With DFT-HSE06, we obtain for a complex of calcium on the aluminum site and calcium on the aluminum site (Ca_{Al}–Ca_{Al}) in AlN (charge 0, spin 1, about C1 symmetry, nucleus: Ca with 5 N at 2.16 to 2.70 Å, part of the defect, 2.27 Å from the atom with the most spin) (remark: the isotropic part lacks core polarization) an isotropic ⁴³Ca hyperfine coupling a of -5.80 MHz and an anisotropic ⁴³Ca hyperfine constant b (A∥ = a + 2b) of -4.33 MHz.